A missing Fe atom (v(Fe)) in FeGa3 [P42/mnm, no. 136] (in the growth that favours it most) was studied in r2SCAN with HSE06 band edges (remark: further charges may be stable), where its E_form (E_F at midgap) equals 1.46 eV. Within r2SCAN with HSE06 band edges, the Pd interstitial (Pd(i)) in β-Si3N4 (in the growth that favours it most) is found to have an E_form (E_F at midgap) of 3.45 eV. A missing Se atom (v(Se)) in Ge2SeS [Pmc21, no. 26] (in the growth that favours it most) was studied in r2SCAN+rVV10 with HSE06 band edges, where its E_form (E_F at midgap) equals 1.73 eV. Within r2SCAN+rVV10 with HSE06 band edges, the H interstitial (H(i)) in Cd4TeSeS2 [I-42m, no. 121] (in the growth that favours it most) is found to have an E_form (E_F at midgap) of 1.12 eV.